DFT results

We ran r2SCAN meta-GGA on a Zn atom (bonded to 4 O; to 5 O without the defect; 3.76 Å from the defect) at an O vacancy holding one H (charge -1; as H on metal; the missing O was bonded to 2 In and 2 Zn; nearest metals Zn at 1.7 Å, In at 1.8 Å, Zn at 2.0 Å, In at 2.4 Å and In at 3.5 Å) in amorphous InGaZnO_x (In/Ga/Zn molar ratio 2/1/3) (remark: not checked against measurements; a learned potential made the glass; it may ionize in a larger cell; metals trap two of the electrons, and in HSE06 such forms are almost never as stable as charge +1; without the cell's charged background, about 0.2 eV higher per unit of positive charge; with the core hole its sign may differ) and found that its initial-state Zn 1s binding-energy shift (relative to its element's mean in the defect-free film) is -0.21 eV and its initial-state Zn 1s binding-energy shift (relative to the same atom without the defect) is -0.05 eV.

We ran r2SCAN meta-GGA on a Zn atom (bonded to 3 O; 3.60 Å from the defect) at an O vacancy with one H 3.0 Å away (charge -1; as H on metal; the missing O was bonded to 2 In and 1 Zn; the metals nearest to the vacant site are In at 1.4 Å, In at 2.4 Å, Zn at 2.6 Å, Ga at 3.1 Å and In at 3.7 Å) in low-density amorphous InGaZnO4 (4.75 g/cm³) (remark: not checked against measurements; a learned potential made the glass; metals trap two of the electrons, and in HSE06 such forms are almost never as stable as charge +1; without the cell's charged background, about 0.2 eV higher per unit of positive charge; with the core hole its sign may differ) and found that its initial-state Zn 1s binding-energy shift (relative to its element's mean in the defect-free film) is 0.12 eV and its initial-state Zn 1s binding-energy shift (relative to the same atom without the defect) is 0.03 eV.

We ran r2SCAN meta-GGA on a Zn atom (bonded to 4 O; 3.66 Å from the defect) (the lower in shift of 2 such) at interstitial H (charge +1; as a hydroxyl; nearest metals Zn at 2.3 Å, Zn at 2.4 Å, Zn at 2.5 Å, Zn at 2.8 Å and In at 3.3 Å) in amorphous indium zinc oxide with an atomic In:Zn ratio of 1:3 (remark: not checked against measurements; a learned potential made the glass; includes a lasting rearrangement of the glass; without the cell's charged background, about 0.2 eV higher per unit of positive charge; with the core hole its sign may differ) and found that its initial-state Zn 1s binding-energy shift (relative to its element's mean in the defect-free film) is -0.38 eV and its initial-state Zn 1s binding-energy shift (relative to the same atom without the defect) is 0.02 eV.

When a Zn atom (bonded to 3 O; to 4 O without the defect; 1.81 Å from the defect) at an O vacancy with one H 2.9 Å away (charge -1; as H on metal; the missing O was bonded to 1 Ga and 2 Zn; the metals nearest to the vacant site are Ga at 1.5 Å, Zn at 1.7 Å, Zn at 1.8 Å, Zn at 2.7 Å and Ga at 3.3 Å) in amorphous InGaZnO_x (In/Ga/Zn molar ratio 1/3/6) is calculated with r2SCAN meta-GGA (remark: not checked against measurements; a learned potential made the glass; metals trap two of the electrons, and in HSE06 such forms are almost never as stable as charge +1; without the cell's charged background, about 0.2 eV higher per unit of positive charge; with the core hole its sign may differ), the initial-state Zn 1s binding-energy shift (relative to its element's mean in the defect-free film) is 0.51 eV and the initial-state Zn 1s binding-energy shift (relative to the same atom without the defect) is 0.60 eV.